Simulation summary

Zr4TiIn3 (I4/mmm) by LDA (VWN) -> density of states within about 0.2 eV of the Fermi level 0.985 states/eV per atom
V2CoNi2Si4 (I4mm, No. 107), (100) facet, thickness t = 3.8 Å by r²SCAN -> surface energy 1.66 J/m²
Zn6S5Te (C2), (100) surface, 5.8 Å film by vdW-DF3-opt2 (remark: doubtful: it includes the strain energy of another functional's geometry) -> surface energy 0.62 J/m²
Mg2CuAl (P63/mmc), (0001) surface, 12.6 Å film by r²SCAN -> surface energy 0.82 J/m²
Mg3Cd3S5Se (Pm, No. 6), V_Mg⁰ (site 1 of 3), 24-atom cell, μi = μi(pure element) by SCAN (remark: doubtful: it includes the strain energy of another functional's geometry) -> defect formation energy 5.97 eV
Sc3AlO (Pm-3m, No. 221), Ga_Al, 1/8 substitution by HISS -> density of states within about 0.4 eV of the Fermi level 0.574 states/eV per atom
C15 Laves phase BaPt2, Cu_Pt, 1/16 substitution by LDA -> density of states within about 0.4 eV of the Fermi level 0.469 states/eV per atom
ordered Hf0.5Zr0.5GeO4 (P-1, No. 2) by PBEsol -> mean electron mass 0.47 electron masses
silver aluminium sulfide (Fdd2, No. 43) by HSE06+BSE -> refractive index at 589 nm with excitons 2.526 [experiment: AgAlS2 (chalcopyrite, I-42d): refractive index 2.3]
SrZn2In (R3m, No. 160), (11-20) facet, thickness t = 6.6 Å by rev-vdW-DF2 (remark: doubtful) -> density of states within about 0.2 eV of the Fermi level 0.543 states/eV per atom
NiMo3Al2B4 (Cm, No. 8) by SevenNet-l3i5 (machine-learned potential) -> shear modulus (Hill average) 92.61 GPa, Young's modulus (Hill average) 245.2 GPa, highest zone-centre vibration of the computed cell 758.9 cm⁻¹, energy of mixing from Ni2AlB2 and Mo2AlB2 in the Cmmm structure 10.18 meV/atom, Poisson's ratio (Hill average) 0.324, longitudinal speed of sound in a polycrystal 7.226 km/s
BaRhGe3 (I4mm), (100) surface, 11.3 Å film by r2SCAN+D3(BJ)-ATM -> surface energy 0.97 J/m²
CsVAsPS7 (P1) by HSE06 -> density 2.803 g/cm³, mean distance to the nearest neighbour 2.257 Å, lattice constant a 6.525 Å, lattice constant b 6.645 Å, lattice constant c 7.127 Å, mean distance from P to its 4 nearest neighbours 2.039 Å
Sc2ZrIr9 (P4/mmm, No. 123), N_i⁰, periodic cell with 24 atoms by N12 -> density of states within about 0.4 eV of the Fermi level 0.727 states/eV per atom
ordered AlP0.5As0.5 (R-3m, No. 166), (11-20) facet, thickness t = 9.0 Å by r²SCAN -> mean distance to the nearest neighbour 2.438 Å, distance between the film's outermost nuclei 7.925 Å, shortest distance between two atoms 2.321 Å
BeZnTe2 (Pmn2_1, No. 31) by vdW-DF2 -> bulk modulus 42 GPa
Ti3Pd5 (P4/mmm), Li substituting for Ti (next to 9 Pd and 5 Ti), 1 in 12 by r2SCAN+rVV10 -> density of states within about 0.4 eV of the Fermi level 0.632 states/eV per atom
L12 PtNi3 (Pm-3m), Be substituting for Ni, 1 in 24 by optPBE-vdW (remark: doubtful: it includes the strain energy of another functional's geometry) -> substitution energy -0.77 eV
pyrite-type SiN2, As_Si, 1/8 substitution by LAK -> net spin moment of the cell 0.997 μB, largest spin moment on one atom 0.248 μB
Li2TeO4 (P4122) by PBEsol -> static permittivity 9.0
magnesium orthogermanate (I4_1/amd, No. 141), Ti_Mg, 1/8 substitution by r²SCAN (remark: doubtful: the moment doesn't fit the electron count, so bands are partly filled on this k-mesh) -> reflectance at 589 nm 5.610 %, refractive index at 589 nm 1.524, extinction coefficient at 589 nm 0.296, refractive index at 193 nm 2.079, extinction coefficient at 193 nm 0.442
TaBSe (R-3m, No. 166), sheet, 1-layer-thick film by HSE06+D3(BJ) -> theoretical band gap 0.00 eV
IrSn2 (Fm-3m, No. 225), (311) facet, thickness t = 7.7 Å by PBEsol -> surface energy 1.30 J/m²
LaAlNb2O8 (P2, No. 3) by PBEsol (remark: doubtful) -> hole mass (harmonic mean over directions) 1.269 m_e